{"formula": "rutile SnO2", "sg": "P42/mnm", "case": "Ga on Sn's site next to Nb on Sn's site, charge +1, spin 1/2, about Cs symmetry, nucleus: Sn with 6 O at 2.05 to 2.09 Å, 4.72 Å from the atom with the most spin, mean of 2 alike", "xc": "r2SCAN on HSE06 geometries", "remark": "the isotropic part lacks core polarization", "a_iso(¹¹⁹Sn) [MHz]": 37.6, "anisotropic part (A∥ − a)/2 of the ¹¹⁹Sn hyperfine interaction [MHz]": -0.71}